crystal	system	theory	remark	trap energy ET − EV for the +2/+1 transition, with EV of 4H-SiC [eV]
near-interface V_Si at SiO2/4H-SiC(11-20)	0.7 Å into the 4H-SiC from interface 2, at a site bonded to 3 C + 1 O	TASK	one site in one model; the defect moves or rebonds away from this site; includes a wider rearrangement of the stack; not converged with the cell's size; the same calculation in HSE06 missed its lab check	0.98